{"formula": "orthorhombic LiO3Sc2", "sg": "Immm", "case": "(001) facet", "xc": "DFT-r2SCAN", "work function [eV]": 2.73}
{"formula": "Nb6InSb", "sg": "Pm-3", "case": "(210) surface", "xc": "DFT-PBEsol", "work function [eV]": 4.11}
{"formula": "trigonal NaS3Sc2", "sg": "P-3m1", "case": "(01-11) facet", "xc": "r²SCAN+rVV10", "work function [eV]": 2.99}
{"formula": "C3Nb4Si MAX phase", "case": "(10-12) facet", "xc": "DFT-r2SCAN", "work function [eV]": 3.60}
{"formula": "tetragonal In2Te", "sg": "P4/nmm", "case": "(100) facet", "xc": "r²SCAN+rVV10", "work function [eV]": 4.33}
{"formula": "BaSrAg2O4", "sg": "P4/mmm", "case": "(103) surface", "xc": "DFT-r2SCAN", "work function [eV]": 3.79}
{"formula": "trigonal V2CH", "sg": "P-3m1", "case": "(01-11) facet", "xc": "DFT-r2SCAN", "work function [eV]": 4.18}
{"formula": "NiGe2", "sg": "Fm-3m", "case": "(111) surface, no spin", "xc": "DFT-r2SCAN", "work function [eV]": 4.55}
{"formula": "orthorhombic AuZn2", "sg": "Pnma", "case": "(100) facet", "xc": "DFT-r2SCAN", "work function [eV]": 4.36}
{"formula": "tetragonal Cu3Pd", "sg": "I4/mmm", "case": "(116) facet", "xc": "DFT-r2SCAN", "work function [eV]": 4.70}
{"formula": "LiCoB4", "sg": "Pbam", "case": "(021) surface", "xc": "DFT-r2SCAN", "work function [eV]": 4.43}
{"formula": "orthorhombic Ge2SiY", "sg": "Cmcm", "case": "(170) facet", "xc": "r²SCAN+rVV10", "work function [eV]": 4.10}
{"formula": "tetragonal C2HfTa", "sg": "P4/mmm", "case": "(110) facet", "xc": "DFT-r2SCAN", "work function [eV]": 3.42}
{"formula": "hexagonal AlTi3", "sg": "P6_3/mmc", "case": "(10-10) facet", "xc": "DFT-r2SCAN", "work function [eV]": 3.48}
{"formula": "fluorite-type Al2Pt", "case": "(211) facet", "xc": "DFT-r2SCAN", "work function [eV]": 4.21}
{"formula": "NbMo2C2", "sg": "R-3m", "case": "(01-15) surface", "xc": "DFT-r2SCAN", "work function [eV]": 4.13}